Computed values

formula & case & theory & remark & NQCC C_Q for ¹⁷O [MHz] \\
\hline
amorphous ternary oxide containing indium and gallium in a mole ratio of 1 to 5 & O atom (bonded to 1 In and 3 Ga; to 1 In and 2 Ga without the defect; 3.89 Å from the defect) at an O vacancy (charge +2; the missing O was bonded to 3 Ga; nearest metals Ga at 2.1 Å, Ga at 2.3 Å, Ga at 2.7 Å, Ga at 2.7 Å and Ga at 3.8 Å) & HSE06 on r2SCAN geometries & such values missed their lab check; a learned potential made the glass & -1.97 \\
amorphous ternary oxide containing indium and gallium in a mole ratio of 1 to 2 & O atom (bonded to 2 In and 1 Ga at 1.81 to 2.08 Å), defect-free, quenched sample 3 & LAK on r2SCAN geometries & such values missed their lab check; a learned potential made the glass & 5.17 \\